Calculated properties

Pca21 Hf₀.₅Zr₀.₅O₂ with N replacing 3.12% of the anions and F replacing 3.12% of the anions, stress-free, one quasi-random Hf16Zr16O60N2F2 cell, single domain, axis 1 the long one and 3 along the polarization as counted from fluorite by DFT (LDA) (remark: not checked against measurements) → elastic stiffness coefficient c11 (Voigt notation) 417 GPa, elastic stiffness coefficient c22 (Voigt notation) 407 GPa, elastic stiffness coefficient c33 (Voigt notation) 403 GPa, elastic stiffness coefficient c23 (Voigt notation) 142 GPa, elastic stiffness coefficient c13 (Voigt notation) 133 GPa, elastic stiffness coefficient c12 (Voigt notation) 168 GPa